First-principles data

gaseous HfCp(NH2), name: amido(cyclopentadienyl)hafnium | ωB97M-V//ωB97X-D3(BJ) (remark: not checked against measurements; spin-contaminated) | vertical ionization energy: 6.29 eV | adiabatic ionization energy: 6.01 eV | vertical electron affinity: 0.16 eV | adiabatic electron affinity: 0.21 eV | anion vertical detachment energy: 0.23 eV
gaseous Nb(NtBu)(NEt2)2, name: (tert-butylimido)bis(diethylamido)niobium | B2GP-PLYP-D3(BJ)//ωB97X-D3(BJ) (remark: not checked against measurements) | vertical ionization energy: 5.74 eV | adiabatic ionization energy (the cation is rearranged): 5.26 eV | vertical electron affinity: 0.28 eV | adiabatic electron affinity: 0.41 eV | anion vertical detachment energy: 0.41 eV
gaseous NtBu, name: tert-butylnitrene | CCSD(T)//ωB97X-D3(BJ) (remark: not checked against measurements) | vertical ionization energy: 10.11 eV | adiabatic ionization energy (the cation is rearranged): 6.15 eV | vertical electron affinity: 0.14 eV | anion vertical detachment energy: 0.37 eV
gaseous NbO(OH)3, name: trihydroxooxoniobium | B2GP-PLYP-D3(BJ)//ωB97X-D3(BJ) (remark: not checked against measurements) | vertical ionization energy: 11.64 eV | adiabatic ionization energy: 10.54 eV | adiabatic electron affinity: 0.07 eV | anion vertical detachment energy: 1.15 eV
gaseous NbFCl3, name: trichlorofluoroniobium | ωB97M-V//ωB97X-D3(BJ) (remark: not checked against measurements) | vertical ionization energy: 8.35 eV | adiabatic ionization energy: 8.02 eV | vertical electron affinity: 1.87 eV | adiabatic electron affinity: 2.42 eV | anion vertical detachment energy: 2.84 eV
gaseous W(PF3), name: (trifluorophosphine)tungsten | ωB97M-V//ωB97X-D3(BJ) (remark: not checked against measurements; includes a large, rough spin-orbit shift; a ground state's spin is unsure) | vertical ionization energy: 7.17 eV | adiabatic ionization energy: 6.70 eV
gaseous PbS, name: lead monosulfide | B2GP-PLYP-D3(BJ)//ωB97X-D3(BJ) (remark: not checked against measurements) | vertical ionization energy: 9.12 eV | adiabatic ionization energy: 8.82 eV | vertical electron affinity: 0.87 eV | adiabatic electron affinity: 1.03 eV | anion vertical detachment energy: 1.04 eV
gaseous IrF(CO)2, name: dicarbonylfluoroiridium | PBE0-D3(BJ)//ωB97X-D3(BJ) (remark: not checked against measurements) | vertical ionization energy: 9.79 eV | adiabatic ionization energy: 9.61 eV | vertical electron affinity: 1.33 eV | adiabatic electron affinity: 1.85 eV | anion vertical detachment energy: 2.44 eV
gaseous GaCp, name: (cyclopentadienyl)gallium | CCSD(T)//ωB97X-D3(BJ) (remark: not checked against measurements) | vertical ionization energy: 8.88 eV | adiabatic ionization energy: 8.26 eV
gaseous HfCp2F2, name: bis(cyclopentadienyl)difluorohafnium | PBE0-D3(BJ)//ωB97X-D3(BJ) (remark: not checked against measurements) | vertical ionization energy: 8.47 eV | adiabatic ionization energy: 8.17 eV
gaseous SiF(NMe2), name: (dimethylamido)fluorosilicon | CCSD(T)//ωB97X-D3(BJ) (remark: not checked against measurements) | vertical ionization energy: 9.36 eV | adiabatic ionization energy: 8.90 eV
gaseous Hf(NMe2)2(OH), name: bis(dimethylamido)(hydroxo)hafnium | B2GP-PLYP-D3(BJ)//ωB97X-D3(BJ) (remark: not checked against measurements) | vertical ionization energy: 5.72 eV | adiabatic ionization energy: 5.51 eV | vertical electron affinity: 0.21 eV | adiabatic electron affinity: 0.30 eV | anion vertical detachment energy: 0.56 eV